Calculated properties

compound  system  theory  remark  infrared intensity (per cell, field normal to the surface) [km/mol]
α-quartz SiO2(0001) with 9.7 geminal silanols per nm²  band of the O-H stretch of hydrogen-bonded OH bonded to Si (the lower in wavenumber of 2 such; 7 modes per cell), 1.4 nm² cell  r²SCAN+rVV10  not checked against measurements  43
bare Si(001)-2×1  band of the symmetric C-H stretch of CH3 bonded to Si (one mode per cell) at the reacting site after the step SiH3CH3(g) → SiH2CH3* + H* (at neighbouring atoms of two dimers in one row (bare Ge and bare Ge)), slab model with a cell area of 2.4 nm²  rev-vdW-DF2  not checked against measurements; the product may have lower forms  0.1